NaLi$_{2}$F$_{3}$ [Immm] / PBEsol / transverse speed of sound in a polycrystal: 3.707 km/s / elastic Debye temperature: 576.7 K
LaNi2B2C [I4/mmm] / PBEsol / density of states within about 0.2 eV of the Fermi level: 0.369 states/eV per atom
stumpflite (PtSb) / MACE-MPA-0 (machine-learned potential) / shear modulus (Hill average): 30.92 GPa / Young's modulus (Hill average): 85.45 GPa / elastic constant C11: 159.8 GPa / elastic constant C12: 104.9 GPa / elastic constant C13: 83.47 GPa / elastic constant C33: 224.3 GPa
cubic zinc telluride / PBE / mean electron effective mass: 0.09 electron masses [expt.: electron mass = 0.122 m_e (cubic)]